DFT results

DFT (r2SCAN) gives Cs3KRb2Au3Br3 [Cm] an avg. NN distance at the Br site (6 neighbors) of 3.529 Å.
DFT (r2SCAN) predicts that CsRbK2Br4 [P2/m] has an avg. NN distance at the Br site (6 neighbors) of 3.438 Å.